formula  symmetry  case  method  result
RbVOBr2Cl2  C2  -  r²SCAN  polycrystalline shear wave velocity 1.194 km/s; Debye temperature Θ_D from the average sound velocity 129.5 K
Be4 Cs1 P3  P4/mmm  +2% [100] uniaxial strain, lateral dimensions fixed  GGA-PBEsol  elastic strain energy 2.993 meV/atom; uniaxial stress (tension positive) 2.887 GPa
ordered Al2Se1.5S1.5  Cm  -1% uniaxial strain parallel to [001]  r²SCAN+D3(BJ)  min. optical phonon freq. at Γ (imag. as negative) 54.55 1/cm
ordered Hf0.5Ti1.5CN  P4/mmm  -  r²SCAN  mean atomic volume 10.4 Å³ per atom